formula & symmetry & method & formation energy [eV/atom] \\
\hline
Mn2 Sn1 Ti1 & Ama2, orthorhombic & DFT-PBEsol & -0.05 \\